| compound | space group | theory | calculated E_gap [eV] |
|---|---|---|---|
| InGaAl2Sb4 | I-42m, No. 121 | TPSS | 0.63 |